hybrid DFT (HSE06) run on cubic Ga3AlP4 (P-43m, #215), Nb_Ga, ordered alloy finished: d_NN(Nb–P) at q = +2 = 2.39 Å, displacement of Nb from the lattice site in charge state +2 = 0.03 Å, d_NN(Nb–P) at q = +1 = 2.41 Å, displacement of Nb from the lattice site in charge state +1 = 0.02 Å, d_NN(Nb–P) at q = 0 = 2.44 Å, displacement of Nb from the lattice site in charge state 0 = 0.01 Å
DFT (r2SCAN) run on InAl3P4 (P-43m), Nb on In's site, an ordered alloy finished: d_NN(Nb–P) at q = +2 = 2.43 Å, displacement of Nb from the lattice site in charge state +2 = 0.02 Å, d_NN(Nb–P) at q = +1 = 2.46 Å, displacement of Nb from the lattice site in charge state +1 = 0.01 Å, d_NN(Nb–P) at q = 0 = 2.48 Å, displacement of Nb from the lattice site in charge state 0 = 0.01 Å